| Crystal | Symmetry | Case | Theory | Remark | Result |
|---|---|---|---|---|---|
| Si(100)-(2×1) surface with every surface dimer terminated by one H per atom | - | etch step (*Si)SiF3 + HF(g) + NH3(g) → *SiH + NH3(g) + SiF4(g) (HF breaking the last Si-Si back bond, with NH3 as the proton's relay; once the site has reacted with 2 HF), 1.18 nm² supercell | transition-state theory on ωB97M-V//r²SCAN+rVV10 | r2SCAN+rVV10 missed its lab check on barriers; a higher saddle may lie on the way | log10 of the rate constant (s⁻¹) from an intermediate at 25 °C 2.6; log10 of the rate constant (s⁻¹) from an intermediate at 250 °C 7.2; log10 of the rate constant (s⁻¹) from an intermediate at 600 °C 9.7 |
| Al | Fm-3m | B trapped at a vacancy, B next to 5 Al, including the vacancy's formation, B taken from B2H6 with release of H2 | r2SCAN | not checked against measurements | heat of solution without zero-point correction 2.25 eV; ZPE-corrected solution energy 1.90 eV |
| third transition state in the aqueous cleavage of the Si-Si bond of SiH(SiH3)2-SiH3 (a cluster model of silicon) by F⁻ with NH4⁺ | - | 3 further explicit waters, etchant at 1 mol/L, its parts already together, associative path; at this point: H transfer | ωB97M-V/SMD//B3LYP-D4 | - | IAO atomic charge at the Si centre 0.68 e; IAO atomic charge on the departing Si atom -0.14 e |
| native oxide of tungsten, modeled as amorphous WO3 with 4.1 OH per nm² | - | (dimethylamino)trimethylsilane adsorbed, surface cell area 1.46 nm² | optB88-vdW//r²SCAN+rVV10 | not checked against measurements; one patch of a glass that a learned potential made | energy change on adsorption of the intact molecule (negative if bound) -1.01 eV |
| amorphous In-Ga-Zn oxide (In:Ga:Zn = 2:1:3) | - | Ga atom (bonded to 4 O at 1.79 to 1.93 Å), defect-free, quenched sample 2 | r²SCAN with semicore states | such values missed their lab check; a learned potential made the glass | ⁷¹Ga QCC (C_Q) 19.6 MHz |
| zinc-blende ZnS | #216 | tin atom occupying a zinc lattice site, spin-polarized, total moment 0 μB at charge state +2 and 1 μB at charge state +1 | HSE06 | such barriers missed their lab check, and real ones can be far lower | Marcus electron-capture barrier, q = +2 0.36 eV; Eb,p (classical, CC diagram, q = +1 before capture) 0.38 eV; Eb (Marcus), hole capture, q = +1 0.29 eV |
| Si-terminated hexagonal MoSi2(10-11) with one Mo atom 4.6 Å below the surface replaced by Ta | - | - | rev-vdW-DF2 | this method missed its lab check on pure metals | substitution energy of Ta for Mo relative to bulk Ta and bulk Mo 0.07 eV |
| NiSi (nickel monosilicide) | #62 | ruthenium diffusion by exchange with a vacancy, Ni-site species + V_Ni pair, cell setting with b < a < c | r2SCAN | - | QTAIM charge of Ru in the ground-state configuration -1.09 e; m_Ru, lowest-energy state 0.0 μ_B; ground-state relaxation volume 0.6 Å³; closest Ru-Si contact in the lowest-energy structure 2.32 Å; closest Ru-Ni contact in the lowest-energy structure 2.67 Å |
| OH⁻ formation from gaseous WCl5(OH) by electron-induced ion-pair dissociation, leaving WCl5⁺ | - | - | ωB97M-V//ωB97X-D3(BJ) | not checked against measurements | thermochemical onset at 0 K 9.81 eV |
| bare (0001) surface of α-Al2O3 | - | surface Al atom (bonded to 3 O, and to O of the adsorbate; 0.4 Å above the adsorbate-free surface's top heavy atom) beside reacted acetylacetone (enol) (split into C5H7O2 (on Al) and H (on O)), at a coverage of 0.73/nm² | r²SCAN ΔSCF on r²SCAN+rVV10 geometries | its calibration, in a metal, may not carry over; other products may be lower | Al 2p3/2 binding energy (referenced to the vacuum level of the adsorbate-free surface, calibrated to one measured line) 78.60 eV |
| pristine RuAl (110) facet | - | As atom (bonded to 3 H, and to Ru of the surface) of intact adsorbed AsH3, at a coverage of 1.00/nm² | PBEsol ΔSCF on r²SCAN+rVV10 geometries | not checked against measurements; at best metastable, as a reacted form is lower | As 3d5/2 BE shift from As with 3 bonded H neighbors in AsH3 vapor (WF of the adsorbate-free surface added) -1.75 eV |
| zinc-blende gallium monophosphide | #216 | copper atom occupying a gallium lattice site | r²SCAN with HSE06 band edges | this method missed its lab check on levels | E_ZPL (electron capture, initial charge -1) 1.24 eV; relaxation energy E_rel (electron capture, initial charge -1) 0.14 eV; mean phonon energy ħω for electron capture at q = -1 32 meV; lower bound to the Huang-Rhys S factor for electron capture at a centre in charge state -1 4.3; classical electron capture barrier for charge state -1 2.23 eV; emission FWHM at 300 K for electron capture in charge state -1 0.21 eV |
| gas-phase reaction Mo(NEt2)5 → Mo(NHEt)(NEt2)4 + C2H4 | - | - | r²SCAN-D4//PBE0-D3(BJ) | not checked against measurements | ΔrH(298 K) 43.0 kJ mol⁻¹ |
| entrance-channel complex of the gas-phase InF3 + CH3OH → In(CH3O)F2 + HF protolysis | - | multiplicity: singlet | r²SCAN-D4//ωB97X-D3(BJ) | not checked against measurements | enthalpy relative to the separated reactants at 298 K -108.4 kJ mol⁻¹ |
| amorphous HfO2 on amorphous InGaZnO4 | - | interstitial H (charge +1; 5.8 Å into the amorphous InGaZnO4 from the interface; nearest its centre are H at 0.0 Å, O at 1.0 Å and O at 1.8 Å) in a stack | PBEsol on HSE06 geometries | atoms' shifts narrowly missed their lab check; one small model of the interface; includes a wider rearrangement of the stack | initial-state O 1s binding energy shift due to the defect, for a single atom 2.8 Å from the defect centre 0.07 eV; initial-state O 1s binding energy shift due to the defect, for a single atom 2.9 Å from the defect centre 0.11 eV; initial-state O 1s binding energy shift due to the defect, for a single atom 3.0 Å from the defect centre 0.01 eV; initial-state O 1s binding energy shift due to the defect, for a single atom 3.1 Å from the defect centre 0.10 eV; initial-state Ga 2p binding energy shift due to the defect, for a single atom 3.2 Å from the defect centre 0.10 eV; initial-state O 1s binding energy shift due to the defect, for a single atom 3.3 Å from the defect centre 0.07 eV |
| CH3C(C)CH adsorbed on Ru(10-11) | - | - | rev-vdW-DF2 | this method missed its lab check | formation energy relative to CH4(g) and H2(g) 2.44 eV |
| gaseous HCOCl | - | name: formyl chloride | binary-encounter-Bethe (BEB) theory on Hartree-Fock orbitals with an ωB97M-V threshold | - | peak electron-impact total ionization cross section (TICS) 6.16 Å² |
| isolated neutral Ca–Pt atom pair | - | lowest electronic state found, unrestricted calculation | scalar-relativistic r²SCAN | - | difference between the numbers of majority- and minority-spin electrons at 1.3 Å 0.00; difference between the numbers of majority- and minority-spin electrons at 1.4 Å 0.00; difference between the numbers of majority- and minority-spin electrons at 1.5 Å 0.00; difference between the numbers of majority- and minority-spin electrons at 1.6 Å 0.00; difference between the numbers of majority- and minority-spin electrons at 1.8 Å 0.00; difference between the numbers of majority- and minority-spin electrons at 2 Å 0.00 |
| amorphous In-Ga-Zn oxide (In:Ga:Zn = 1:1:4) | - | Zn atom (bonded to 4 O and 1 H; to 5 O without the defect; 1.95 Å from the defect) at an O vacancy holding one H (charge +1; as H on metal; the missing O was bonded to 1 In, 1 Ga and 1 Zn; nearest metals In at 1.8 Å, Zn at 2.5 Å, Ga at 2.6 Å, In at 3.2 Å and Zn at 3.4 Å) | r2SCAN | not checked against measurements; a learned potential made the glass; without the cell's charged background, about 0.2 eV higher per unit of positive charge; with the core hole its sign may differ | initial-state zinc 1s core-electron binding energy minus its mean value in the film without defects 0.37 eV; Zn 1s binding energy shift without final-state effects, relative to the same atom in the absence of the defect 0.47 eV |
| rearranged form of fluorinated β-Ga2O3(010), with terminal F and bridging F, after adsorbing 4.4 HF per nm² | - | removal of one surface atom as H2O(g), 1.37 nm² cell | HSE06//r²SCAN+rVV10 | not checked against measurements; a rebuilt layer, which a real surface needn't reach; an upper bound | energy required for removal at the least strongly held site found, any ligands being taken from the surface 1.53 eV |
| a free-standing (111) film of 5 cation layers cut from cubic P-43m ZrO2 | - | with 2 × (O replaced by NH) on each face per 45 Å² cell | r²SCAN+rVV10 | not checked against measurements; the film left that phase as it relaxed, and what it became depends on the search | effective coordination number (ECoN) of cation layer 1, counted from the surface (average of the two surfaces) 6.3; effective coordination number (ECoN) of cation layer 2, counted from the surface (average of the two surfaces) 7.1; effective coordination number (ECoN) of cation layer 3, counted from the surface (average of the two surfaces) 6.9 |
| symmetrical tilt grain boundary (10-14)[1-210] in hcp hafnium | - | - | r2SCAN | not checked against measurements | ideal work of cleavage of the bulk crystal on the GB planes 4.14 J m-2 |
| the reaction SiO* → O* + Si* on Al-terminated Al3Ta(110) | - | - | RPBE//rev-vdW-DF2 | - | forward barrier Ea,fwd, referenced to the adsorbed reactant 0.08 eV; TS energy vs. gas-phase reactant -1.58 eV |
| InGaZnO4 quenched into the amorphous state at 3 K ps⁻¹ | - | O atom (bonded to 4 In; 2.81 Å from the defect) at an O vacancy (charge 0; the missing O was bonded to 2 In and 1 Zn; nearest metals Zn at 1.6 Å, In at 1.9 Å, In at 1.9 Å, Ga at 3.3 Å and Zn at 3.6 Å) | r2SCAN | not checked against measurements; a learned potential made the glass; with the core hole its sign may differ | initial-state oxygen 1s core-electron binding energy minus its mean value in the film without defects 0.07 eV; O 1s binding energy shift without final-state effects, relative to the same atom in the absence of the defect 0.05 eV |